Q: What does optPBE-vdW give for ε-Fe2N-type W2C?
A: The density of states within about 0.2 eV of the Fermi energy is 0.602 states/eV per atom.

Q: What does HSE06 give for MoNb3C2N2 (P4/mmm)?
A: The mean atomic volume is 10.6 Å^3/atom.

Task: estimate the HSE06 result for MoRu4Co (#146) ((0001) in-plane biaxial strain of -0.8%).
Answer: density of states within about 0.2 eV of the Fermi energy 0.818 states/eV per atom, energy difference ΔE with respect to the unstrained lattice 2.705 meV per atom and ⟨σ_∥⟩ (tension positive) -4.609 GPa

Q: What does LDA give for Sc2HfCu2 (#164)?
A: The density of states within about 0.2 eV of the Fermi energy is 1.173 states/eV per atom.

Q: What does PBEsol give for Ni4N (#221) ((001) in-plane biaxial strain of -2.4%, no out-of-plane cell relaxation)?
A: The lowest optical phonon frequency at Γ (imaginary shown as negative) is -41.37 1/cm.

Task: estimate the SCAN result for ordered Ba0.5Ca0.5As (#187).
Answer: mean atomic volume 31.4 Å^3/atom

Task: estimate the HLE16 result for Al3GaSb2Bi2 (Fmm2) (-3% uniaxial strain along [010]).
Answer: calculated band gap E_g 0.00 eV

Task: estimate the PBEsol result for Zr2TiNiSi4 (#6).
Answer: enthalpy of formation -0.70 eV/atom

Task: estimate the r2SCAN result for InGaZnO4 (#160) (uniaxial strain ε = -1.5% along [11-20]).
Answer: ε(0) 10.5

Task: estimate the PBEsol+D4 result for MgSe (#136) ((100) in-plane biaxial strain of -0.8%) (remark: without LO-TO splitting).
Answer: highest Γ-point phonon frequency 316 1/cm

Q: What does HSE06 give for In2SnTeO8 (#65) (remark: without LO-TO splitting)?
A: The highest Γ-point phonon frequency is 777 1/cm.

Q: What does AM05 give for RbPtO6Cl (#149) (uniaxial strain ε = +0.5% along [0001])?
A: The calculated minimum direct band gap is 1.807 eV.